Computed values

- PtS2, sheet, +4% biaxial strain in its plane: HSE06 EA 4.57 eV
- PtZrS4, sheet, on the lattice of HfZrS4: r2SCAN+rVV10 EA 4.98 eV
- BiSbSe3, sheet, +2.4% biaxial strain in its plane: LDA (remark: doubtful) EA 5.59 eV
- In3Al2GaSe6, two-dimensional crystal, uniaxial Δa/a0 = +2.25%, with a the shortest lattice vector: HSE06@PBE (remark: doubtful) EA 4.35 eV